DFT results

| Formula | Space group | System | lab value | Theory | Remark | Result |
|---|---|---|---|---|---|---|
| Be5CdSe6 | #157 | carriers: holes | - | PBEsol, with the gap widened to HSE06's | - | electronic part of the relative permittivity after widening the bandgap to that of HSE06 5.7; ε_static (E_g widened to the HSE06 value) 7.9 |
| Ag2CuO4 | #88 | - | - | r2SCAN+U | - | G-modulus 21 GPa; elastic modulus (E) 56 GPa |
| Al2LaNdO6 | #155 | - | - | HSE06 | 4f levels left out | calculated band gap 5.65 eV |
| silicon phosphide | #194 | carriers: holes | - | a model fitted to full electron-phonon transport (PBEsol, on bands fitted to HSE06's) | - | maximum p-type power factor (direction-averaged, from a model fitted to full matrix elements) 15 μW/(cm K²) |
| K2MoN4Ti (101) | #29 | - | - | r2SCAN | may be polar | γ_surf 1.14 J/m² |
| carbon | #71 | - | C (adamantine): band gap = 5.6 eV (300 K) | HSE06 | - | calculated band gap 1.36 eV |
| Bi2Ca2Cd | #6 | - | - | r2SCAN+rVV10 | - | ΔE_f -0.80 eV atom⁻¹ |
| Hf3Be4C5 | R-3m | - | - | r2SCAN | - | 300 K resistivity of 8-nm-wide square nanowires calculated with the r²SCAN functional 51.6 μΩ cm |
| Ga2GeMoZn | #12 | - | - | r2SCAN | - | ρ_calc 6.26 g/cm^3; E_coh per atom 3.38 eV atom⁻¹; DOS(E_F) 0.038 per eV per atom |
| CaSc3CO3 | I4132 | - | - | r2SCAN | - | magnetic moment per atom 0.00 Bohr magnetons per atom |
| Ba2O6TeZr | #8 | - | - | r2SCAN | - | calculated Kane energy at the minimum direct band gap 1.91 eV |
| AlDy4MgO12ScZr | #2 | - | - | r2SCAN+rVV10 | - | ρ_calc 7.40 g/cm^3 |